DFT results

Ru in P63/mmc, Ti-N pair (Ti on Ru's site and interstitial N), 96-site supercell by RPBE on rescaled r²SCAN geometries (remark: not checked against measurements) => binding energy (of the most stable configuration found, positive if they attract) 0.851 eV
amorphous indium gallium zinc oxide with an atomic ratio of In:Ga:Zn = 5:1:3, O atom (of a hydroxyl; neighbours Ga at 1.87 Å (which has 4 O), In at 2.18 Å (5 O); H at 0.990 Å; 0.99 Å from the defect) at interstitial H (charge +1; as a hydroxyl; nearest metals In at 2.5 Å, Ga at 2.5 Å, Zn at 2.9 Å, In at 2.9 Å and In at 3.1 Å) by r²SCAN ΔSCF (remark: a learned potential made the glass; includes a lasting rearrangement of the glass; without the cell's charged background, about 0.2 eV higher per unit of positive charge) => core-level O 1s binding-energy shift (relative to its element's mean in the defect-free film) 1.72 eV
an O vacancy near the interface of amorphous Al2O3 on bixbyite In2O3(001), 4.8 Å into the bixbyite In2O3 from interface 2, at a site bonded to 4 In by DFT-r2SCAN (remark: one site in one model; not converged with the cell's size; the same calculation in HSE06 missed its lab check) => effective correlation energy U (charge +1) 0.16 eV
bare bixbyite In2O3(111), surface In atom (bonded to 5 O, and to I of the adsorbate; 1.0 Å below the adsorbate-free surface's top heavy atom) beside reacted SiH2I2 (split into H2ISi (on O) and I (on In)), coverage 0.56 per nm² by r²SCAN on r²SCAN+rVV10 geometries (remark: other products may be lower) => Bader charge of In (ground state) 1.85 e, Bader charge of In (with the core hole, counting its charge) 2.22 e
rutile TiO2 with 1 Ti replaced by Pb and 2 interstitial hydrogen in a supercell of 16 formula units, lowest-energy configuration found, zero stress, space group P1 by r²SCAN+rVV10 (remark: not checked against measurements; the rutile cell can't hold a distortion that may lower it) => effective coordination number of Pb 6, largest displacement of Pb from its ideal site 0.18 Å, largest displacement of O from its ideal site 0.52 Å, mean bond length of H 0.981 Å, shortest bond of H 0.978 Å, effective coordination number of H 1
Cu adatom on monolayer WS2, biaxial tensile strain ε = 3%, single-adatom limit by rev-vdW-DF2 (remark: the same calculation in r2SCAN+rVV10 missed its lab check on barriers) => hopping diffusion barrier in the easiest direction 0.178 eV
otherwise H-covered Si(110), band of the Ge-Si stretch of SiH2 bonded to Cl and Ge (one mode per cell) at the reacting site after the step SiH2Cl2(g) → SiH2Cl* + Cl* (at two bonded surface atoms (bare Si and bare Ge)), 1.3 nm² cell by DFT-PBEsol (remark: the product may have lower forms) => mean length of the stretching bonds 2.400 Å
surface decomposition of CH3CCH2* to CH3CCH* + H* on the Al termination of Ni2Al3(10-11) by harmonic transition-state theory on RPBE//rev-vdW-DF2 => log10 of the forward rate constant in s⁻¹ (200 °C) 8.1, log10 of the forward rate constant in s⁻¹ (300 °C) 9.0, log10 of the forward rate constant in s⁻¹ (400 °C) 9.6, log10 of the backward rate constant in s⁻¹ (300 °C, per site at unit coverages) 4.8
transition state for the gas-phase protolysis reaction ReCl5 + H2O2 → Re(OOH)Cl4 + HCl, on the triplet surface by ωB97X-D3(BJ) => magnitude of the imaginary frequency 940 cm-1, total Hirshfeld charge on the first reactant's atoms -0.03 e, net spin population on the first reactant's atoms 1.98
CHCHCHCHCCHCH* dissociation into CHCHCCHCH* and C2H2* on Rh(100) by harmonic transition-state theory on optB88-vdW//rev-vdW-DF2 (remark: the same calculation in rev-vdW-DF2 missed its lab check on barriers) => log10 of the forward rate constant in s⁻¹ (200 °C) 4.4, log10 of the forward rate constant in s⁻¹ (300 °C) 6.1, log10 of the forward rate constant in s⁻¹ (400 °C) 7.2, log10 of the backward rate constant in s⁻¹ (300 °C, per site at unit coverages) 1.3
wurtzite gallium mononitride in P63mc, F on the N site (F(N)), charge 0, C1 symmetry, local vibrational mode: the only one, in a phonon gap by DFT-r2SCAN => share of the mode's kinetic energy (on the defect's F) 0.78, share of the mode's kinetic energy (on a Ga 1.94 Å from the defect's F) 0.07, share of the mode's kinetic energy (on a Ga 1.96 Å from the defect's F) 0.05, angle of the motion from the c axis (for the defect's F) 32 degrees
monoclinic ZrO2 in P21/c, F on O's site next to Ga on Zr's site, charge +1, spin 1/2, on the O site with 3 Zr at a mean 2.09 Å, about C1 symmetry, nucleus: Zr with 7 O at 2.04 to 2.33 Å, 2.33 Å from the atom with the most spin by PBEsol on HSE06 geometries (remark: a lower, rearranged state exists; the isotropic part lacks core polarization) => axial ⁹¹Zr hyperfine coupling b (A∥ = a + 2b) 0.18 MHz
a regular Si-Si bond with added 2 F near the interface of Si4O5N2 on Si(001), 0.1 Å into the amorphous Si4O5N2 from interface 2 by HISS (remark: one site in one model; shallow levels aren't counted) => stable charge across the gap of Si 0.00 e
Ge self-diffusion in bulk diamond-cubic Ge, charge 0 by DFT-r2SCAN (remark: not checked against measurements) => migration barrier of the Ge vacancy 0.19 eV, migration barrier of the Ge self-interstitial 0.62 eV
a-In-Zn-O (cation ratio In:Zn = 1:5), O atom (bonded to 1 In and 3 Zn at 2.01 to 2.13 Å), quenched structure 4, no defects by r²SCAN with semicore states (remark: such values missed their lab check; a learned potential made the glass) => quadrupole coupling C_Q of ¹⁷O -3.50 MHz
β-trisilicon tetranitride in P63/m, Hf on the Si site (Hf(Si)), defect charge -2, conc. 1E20 cm-3, w/o free-carrier scattering, directional avg. by HSE06 (partly with r²SCAN force constants) + T-matrix and Boltzmann transport (remark: the same calculation in r2SCAN missed its lab check on dopants that give free carriers; the defect's scattering is probably a little low; this method makes the pure crystal's conductivity far too high) => lattice thermal conductivity at 300 K (free paths limited by boundaries to 20 nm) 14.3 W/(m K), lattice thermal conductivity at 300 K (free paths limited by boundaries to 100 nm) 22.2 W/(m K), lattice thermal conductivity at 300 K (free paths limited by boundaries to 1000 nm) 30.4 W/(m K)
bare Au(111), ordered monolayer of the carboxylic acid C12H24O2 (R-COOH → RCOO* + ½ H2, R = undecyl), 5.49 molecules per nm², 2 per cell by r²SCAN+rVV10 on rev-vdW-DF2 geometries (remark: not checked against measurements; without the herringbone reconstruction) => reaction energy per molecule (from the uncoated surface and the gas, negative if favourable) -0.78 eV, work function of the uncoated surface 5.28 eV
HfSi(210) surface reaction SiCl2* → SiCl* + Cl* (Si-terminated slab, cell edges b < c < a) by rev-vdW-DF2 (remark: not checked against measurements) => reaction energy (each species adsorbed separately) -0.29 eV
amorphous indium gallium zinc oxide with an atomic ratio of In:Ga:Zn = 1:3:2, Zn atom (bonded to 5 O at 1.97 to 2.20 Å), quenched structure 6, no defects by r²SCAN with semicore states (remark: such values missed their lab check; a learned potential made the glass) => quadrupole coupling C_Q of ⁶⁷Zn 17.0 MHz
fluorinated monoclinic HfO2(-111), with 18.3 F per nm², F atom (in F3S, which has no bond to the surface; bonded to S; one of 3 alike) of reacted SF4 (split into F3S (with no bond to the surface) and F (on Hf)), coverage 0.76 per nm² by PBEsol ΔSCF on r²SCAN+rVV10 geometries (remark: not checked against measurements; the surface is metastable, as it has a lower form; other products may be lower) => core-level F 1s binding-energy shift (relative to F bonded to S in gaseous SF4, a mean over 4 such atoms) 1.80 eV
bilayer of GaSe-type Ga2SSe (Se-Ga-Ga-S from the bottom) on ZrS2 midway between AbC AbbA and AbC BccB stacking, stacking order: bottom → top, anions: uppercase, in-plane lattices: strained to match by r²SCAN+rVV10 (remark: not checked against measurements) => energy relative to AbC AbbA stacking 18.48 meV per unit cell, interlayer spacing between the facing atomic planes 3.268 Å, electrostatic potential step (vacuum above minus below) -134.1 mV
H2O2 on fluorinated bixbyite Y2O3(111) (3.1 bridging F/nm²), molecular adsorption, coverage 0.52 nm⁻² by ωB97M-V//r²SCAN+rVV10 (remark: not checked against measurements; at best metastable, as a reacted form is lower in r2SCAN+rVV10) => adsorption energy (negative if bound) -1.29 eV
gas-phase reaction Ca(Me-amd)2 + H2O → Ca(OH)(Me-amd) + HMe-amd, Me-amd: N,N'-dimethylacetamidinato by PBE0-D3(BJ) (remark: not checked against measurements) => reaction entropy at 298 K and 1 bar 47 J/(mol K)
HfSe2-supported HfSSe layer (Se-Hf-S upward) in AbC CaB registry, stacking order: bottom → top, anions: uppercase, in-plane lattices: strained to match by DFT (LDA) (remark: not checked against measurements; rough, as the gap is nearly or fully closed) => energy relative to AbC AbC stacking 88.04 meV per unit cell, interlayer spacing between the facing atomic planes 3.520 Å, electrostatic potential step (vacuum above minus below) 75.8 mV